First-principles data

With r²SCAN, we obtain for Ba₄Y₂Cu₅FeO₁₄ (space group No. 65) a volume per atom of 13.3 Å³ per atom.